| Formula | Case | Functional | Remark | Result |
|---|---|---|---|---|
| α-quartz SiO2(0001) with 9.7 geminal silanols per nm² after 9.7 OH per nm² were exchanged for F | one impact of a neutral 25 eV Ar atom, normal-incidence trajectory, lateral offset 1.19 Å from F (1.3 Å above top) and 1.39 Å from Si (at top), T = 0 K, depths from the top host atom (positive into the slab) | r2SCAN molecular dynamics | one trajectory, not a mean | distance from the projectile to its nearest atom (at 34.1 fs) 2.31 Å; distance from the projectile to its nearest atom (at 42.3 fs) 1.96 Å; distance from the projectile to its nearest atom (at 97.7 fs) 2.22 Å; distance from the projectile to its nearest atom (at 161.6 fs) 2.34 Å; distance from the projectile to its nearest atom (at 211.7 fs) 3.11 Å; distance from the projectile to its nearest atom (at 241.1 fs) 3.51 Å |
| rearranged amorphous Si3N4 with F and NH | one impact of a neutral 5 eV H atom, at normal incidence onto a 0 K slab, aimed 0.1 Å from the highest Si, flight line 0.69 Å from F (0.6 Å above the top) and 0.10 Å from Si (0.8 Å below the top), depth below the top host atom, heights above it negative | r2SCAN molecular dynamics | one trajectory, not a mean; a learned potential made the glass | distance from the projectile to its nearest atom (at 0.3 fs) 2.86 Å; distance from the projectile to its nearest atom (at 2.3 fs) 2.25 Å; distance from the projectile to its nearest atom (at 4.4 fs) 1.67 Å; distance from the projectile to its nearest atom (at 6.6 fs) 1.16 Å; distance from the projectile to its nearest atom (at 9.5 fs) 1.06 Å; distance from the projectile to its nearest atom (at 12.3 fs) 1.61 Å |
| single MoS2 sheet | one impact of a neutral 25 eV Ne atom, θ = 0°, impact point 0.1 Å from the topmost Mo, trajectory 1.77 Å and 1.80 Å from two uppermost S atoms, T = 0 K, depth measured downward from the host's top atom, negative above it | r2SCAN molecular dynamics | one trajectory, not a mean | distance from the projectile to its nearest atom (at 0.8 fs) 3.24 Å; distance from the projectile to its nearest atom (at 5 fs) 2.72 Å; distance from the projectile to its nearest atom (at 9.3 fs) 2.27 Å; distance from the projectile to its nearest atom (at 13.8 fs) 1.96 Å; distance from the projectile to its nearest atom (at 19.2 fs) 1.72 Å; distance from the projectile to its nearest atom (at 24.5 fs) 1.46 Å |
| bare Mo(110) | one impact of a neutral 50 eV Ar atom, incident along the normal, on a line that passes 1.56 Å from Mo at the top and 1.68 Å from Mo at the top, slab at 0 K, depths below the host's highest atom, negative above it | r2SCAN molecular dynamics | one trajectory, not a mean | distance from the projectile to its nearest atom (at 0.8 fs) 4.22 Å; distance from the projectile to its nearest atom (at 5 fs) 3.63 Å; distance from the projectile to its nearest atom (at 9.2 fs) 3.05 Å; distance from the projectile to its nearest atom (at 13.4 fs) 2.52 Å; distance from the projectile to its nearest atom (at 17.7 fs) 2.05 Å; distance from the projectile to its nearest atom (at 22.4 fs) 1.74 Å |